First-principles data

| Formula | Symmetry | Case | Theory | Remark | Isotropic component of the ¹⁷⁷Hf hyperfine tensor [MHz] | Dipolar ¹⁷⁷Hf hyperfine coupling constant T (A∥ = a_iso + 2T) [MHz] |
|---|---|---|---|---|---|---|
| o-hafnia | Pca2_1, No. 29 | fluorine-vacancy pair (FO–VO), charge 0, spin 1/2, on the O site with 3 Hf at a mean 2.10 Å and the O site with 4 Hf at a mean 2.18 Å, about C1 symmetry, nucleus: Hf with 6 O at 2.03 to 2.23 Å, 3.35 Å from the atom with the most spin | PBEsol on HSE06 geometries | hardly checked against measurements for such a metal; the electron may be partly the host's own; the orbital term is left out, and may be large; the isotropic part lacks core polarization | 49.8 | 5.00 |